Task: estimate the HSE06 on r²SCAN geometries result for an O atom (bonded to 1 In and 2 Ga; 3.31 Å from the defect) at an O vacancy (charge 0; the missing O was bonded to 2 Ga and 1 Zn; nearest metals Ga at 2.3 Å, Zn at 2.7 Å, Ga at 3.1 Å, Ga at 3.2 Å and Zn at 3.5 Å) in amorphous InGaZnO₄ (a-InGaZnO₄) (remark: such values missed their lab check; a learned potential made the glass; includes a lasting rearrangement of the glass).
Answer: quadrupole coupling C_Q of ¹⁷O 5.33 MHz